DFT results

compound  space group  system  measured  method  theoretical energy gap [eV]
IrCo2Ga3  P4/mmm  at 3 GPa  -  PBEsol  0.00
Pd  -  at 5 GPa  Pd (Fm-3m) at ambient pressure: band gap = 0 eV (a metal, no gap)  PBEsol  0.00